Computed values

Compound & Space group & Method & E_vac − EF [eV] & measured \\
\hline
(310) α-iron surface & - & DFT (r2SCAN) & 4.00 & Fe (α, Im-3m): work function = 4.5 eV (thermionic) \\
(12-30) InAu3Ag3 surface & P6_3/m & DFT (r2SCAN) & 4.65 & - \\